Calculated properties

Crystal  Symmetry  Case  Method  Result
WSiC2  Cm  -2.4% biaxial strain in the (001) plane  GGA-PBEsol  average DOS within approximately ±0.4 eV of the Fermi level 0.328 states/eV per atom; strain energy per atom 21.78 meV per atom; average in-plane stress (tensile positive) -12.21 GPa
CdCoO3  P4/mmm  at 4 GPa  GGA-PBE  average DOS within approximately ±0.2 eV of the Fermi level 0.602 states/eV per atom; spin polarization around the Fermi energy -73.24 %; largest local spin magnetic moment μ_spin 1.614 μB
NiCu2Zn  P4/mmm, #123  biaxial ε∥ = -1%, (001) plane  GGA-PBE  average DOS within approximately ±0.2 eV of the Fermi level 0.277 states/eV per atom; Fermi velocity averaged over the Fermi surface 6.237 10⁵ m/s
WSSe  P-3m1, #164  -  PBE+D3(BJ)  min. optical phonon freq. at Γ (imag. as negative) 27.90 cm-1; mean high-frequency relative permittivity 12.39; static refractive index n(0) averaged over directions 3.519